crystal	symmetry	functional	bulk modulus [GPa]
Al₂NiY	#63	r2SCAN	97
NiTc	#141	r2SCAN	284
ordered CdTe₀.₂Se₀.₈	#156	r2SCAN+rVV10	51
FeScSi₂	#64	r2SCAN	137
Ta5Mo6Fe	Immm	r2SCAN	232
NiHo₆Se₅	#12	r2SCAN	68
Na₆(PO₄)₂·H₂O	#15	r2SCAN+rVV10	57
CuTi₂Sb₃	#115	r2SCAN	101
CsLi₂O₃H₃	#11	r2SCAN	28
Th3P4-type Th₃As₄	-	r2SCAN	101
SnCdAg₂Te₃S	#1	r2SCAN	43
RuMoV₂	#225	r2SCAN	259
ScNi2Ge3	I4/mmm	r2SCAN	127
ordered CdTe₀.₈Se₀.₂	#160	r2SCAN+rVV10	44
CuGdBaTe₃	#63	r2SCAN	38
Ag2GaAlS4	I-4	r2SCAN	69